Computed values

At the SevenNet-0 (machine-learned potential) level, PbSi₅Sn₂ (space group Cmm2, no. 35) (remark: doubtful: it relaxed to a cell whose proportions differ from the given one's by over 8%; without LO-TO splitting) shows a highest phonon wavenumber at q = 0 (without LO–TO splitting) of 441 1/cm.
According to PET-MAD-S 1.6 (machine-learned potential), AuCuF₆K₂ (space group I4/mmm, no. 139) (remark: without LO-TO splitting) has a highest phonon wavenumber at q = 0 (without LO–TO splitting) of 519 1/cm.
At the DFT-r2SCAN level, AlIrLiNb (space group F4̄3m, no. 216) (remark: without LO-TO splitting) shows a highest phonon wavenumber at q = 0 (without LO–TO splitting) of 458 1/cm.
According to DFT-r2SCAN, Ge₂Ir₆Si (space group P6̄2m, no. 189) (remark: without LO-TO splitting) has a highest phonon wavenumber at q = 0 (without LO–TO splitting) of 341 1/cm.
At the DFT-PBEsol level, LaAu4Al3 (space group P4/mmm) (remark: without LO-TO splitting) shows a highest phonon wavenumber at q = 0 (without LO–TO splitting) of 353 1/cm.
At the PET-OMat-S (machine-learned potential) level, CsCl-type AgSc (-1% biaxial strain in the (001) plane) (remark: without LO-TO splitting) shows a highest phonon wavenumber at q = 0 (without LO–TO splitting) of 162 1/cm.
At the DFT-HSE06 level, Al₂Au₂SrZn₂ (space group R3̄m, no. 166) (remark: without LO-TO splitting) shows a highest phonon wavenumber at q = 0 (without LO–TO splitting) of 292 1/cm.
At the DFT-HSE06 level, Au₅Ta (space group Cmmm, no. 65) (remark: without LO-TO splitting) shows a highest phonon wavenumber at q = 0 (without LO–TO splitting) of 143 1/cm.
According to MACE-MPA-0 (machine-learned potential), F₆HgPt (space group R3̄, no. 148) (remark: without LO-TO splitting) has a highest phonon wavenumber at q = 0 (without LO–TO splitting) of 561 1/cm.
At the DFT-r2SCAN level, Y6Al2O (space group Fm-3m) (remark: without LO-TO splitting) shows a highest phonon wavenumber at q = 0 (without LO–TO splitting) of 362 1/cm.
According to AM05, Ge2SnSSe2 (space group P-3m1) (remark: without LO-TO splitting) has a highest phonon wavenumber at q = 0 (without LO–TO splitting) of 218 1/cm.
At the DFT-PBEsol level, InNbRuSc (space group P4mm, no. 99) (remark: without LO-TO splitting) shows a highest phonon wavenumber at q = 0 (without LO–TO splitting) of 244 1/cm.
According to rigid-ion Morse (force field), Mg2Sc3AlO8 (space group R-3m) (remark: without LO-TO splitting) has a highest phonon wavenumber at q = 0 (without LO–TO splitting) of 792 1/cm.
At the rVV10 level, C₂₃H₁₁F₅O₂S₂ (space group P1̄, no. 2) (at 0.5 GPa) (remark: without LO-TO splitting) shows a highest phonon wavenumber at q = 0 (without LO–TO splitting) of 3188 1/cm.
At the PET-MAD-S 1.6+D3(BJ) (machine-learned potential) level, C₁₁H₆ClO₃P (space group P1̄, no. 2) (remark: without LO-TO splitting) shows a highest phonon wavenumber at q = 0 (without LO–TO splitting) of 3251 1/cm.
According to PET-OMat-S (machine-learned potential), CoRh₅Sn₄Zr₄ (space group Pm, no. 6) (remark: without LO-TO splitting) has a highest phonon wavenumber at q = 0 (without LO–TO splitting) of 218 1/cm.